First-principles data

r2SCAN+U run on Fe5(PO4)4 (space group P-1) finished: E_hull = 20 meV atom⁻¹, theoretical density = 3.59 g/cm³
r2SCAN+U run on CaYV2O6 (space group Pc) finished: volume per atom = 11.0 Å³/atom